Simulation summary

Within GGA-PBEsol, the neutral hydrogen interstitial (H_i) in rhombohedral LuLaO2 (space group R-3m, no. 166) (28-atom cell, μ_i = μ_i(pure element)) is found to have a formation energy of 0.07 eV.
Within GGA-PBEsol, a neutral aluminum monovacancy (VAl) (site 1 of 5) in triclinic Mo2NiAl9 (space group P1, no. 1) (36-atom cell, μ_i = μ_i(pure element)) is found to have a formation energy of 1.59 eV.